Computed values

We ran detailed balance with unit sticking on RPBE//rev-vdW-DF2 on Ru(CO)4 adsorbed on Al-terminated RuAl(100) (remark: the same calculation in rev-vdW-DF2 missed its lab check on binding energies) and found that its log10 of the desorption rate constant in s⁻¹ (200 °C) is -2.8, its log10 of the desorption rate constant in s⁻¹ (300 °C) is 0.7 and its log10 of the desorption rate constant in s⁻¹ (400 °C) is 3.1.

We ran PBEsol + transition-state theory with r2SCAN vibrations on interstitial Al in Cu2Al3 (P-3m1) (remark: the same calculation in r2SCAN missed its lab check on diffusion in compounds) and found that its log10 of the defect's own diffusion coefficient in cm²/s at 300 °C (along c) is -6.8.

When the etch step (*O)3Si(OH) + HF(g) → (*O)2SiF(OH) + *OH (HF breaking the Si-O back bond) on a-SiO2 slab carrying 1.4 free OH per nm² of surface (Si site, reactant r(Si-O) = 1.62, 1.63, 1.65, 1.66 Å, rupture of the 1.66 Å bond, A_cell = 1.45 nm²) is calculated with HSE06-D3(BJ)//r2SCAN+rVV10 (remark: one patch of a glass that a learned potential made; one site of one small amorphous model; the surface is metastable, as it has a lower form), the computed gap of the thin slab with its surface states (before the step) is 6.90 eV, the highest occupied level of the slab (before the step, relative to vacuum) is -8.95 eV, the lowest unoccupied level of the slab (before the step, relative to vacuum) is -2.05 eV, the computed gap of the thin slab with its surface states (at the transition state) is 6.92 eV and the computed gap of the thin slab with its surface states (with the products adsorbed) is 7.11 eV.

When an O vacancy with added SH near the interface of amorphous SiO2 on amorphous InGaZnO4 (model 2) (1.2 Å into the amorphous InGaZnO4 from interface 1) is calculated with r²SCAN (remark: one site in one model; the passivant doesn't stay bonded at the defect; this method missed its lab check), the O-H bond length (charge state +1) is 0.997 Å, the harmonic O-H stretch wavenumber (charge state +1) is 3095 cm-1, the anharmonic O-H stretch wavenumber (charge state +1) is 2751 cm-1, the harmonic O-D stretch wavenumber (charge state +1) is 2253 cm-1 and the anharmonic O-D stretch wavenumber (charge state +1) is 2073 cm-1.

When As_Hf in monoclinic hafnium oxide (P2_1/c) (growth conditions chosen to minimise the dopant's formation energy, chemical potentials of -0.76 eV (As) and -8.21 eV (Hf) referenced to the elements) is calculated with r2SCAN with HSE06 band edges (remark: not checked against measurements), the formation energy with Fermi level at valence band top (charge +1) is -0.67 eV, the formation energy with Fermi level at valence band top (charge -1) is 3.69 eV and the formation energy with Fermi level in mid gap is 0.85 eV.

When H diffusion along the coincidence interface of Rh(111) with Al-terminated α-Al2O3(0001) (matched at 3:1 surface cells, rotated by 30°, Al2O3 strained by -2.2% and -2.2%) is calculated with RPBE (remark: the same calculation in r2SCAN missed its lab check; an idealized interface; the cell's two interfaces act on each other across the thin layer), the migration barrier of the interstitial H (along [-101]) is 0.23 eV and the migration barrier of the interstitial H (along [1-21]) is 0.23 eV.

We ran r2SCAN+rVV10 on the reaction O(surface) + Br2(g) → 2 Br(surface) + 1/2 O2(g) on initially bare wurtzite ZnO(10-10) after replacing 4.5 O per nm² by 2 Br apiece (A = 1.34 nm² per surface cell) (remark: not checked against measurements; a rebuilt layer, which a real surface needn't reach) and found that its mean reaction energy (from zero up to this coverage) is -1.10 eV.

When CH3OH* → CH2OH* + H* on the Ni/Si-terminated NiSi(010) surface (lattice parameters b < a < c) is calculated with RPBE//rev-vdW-DF2 (remark: not checked against measurements), the reaction energy (each species adsorbed separately) is -0.22 eV.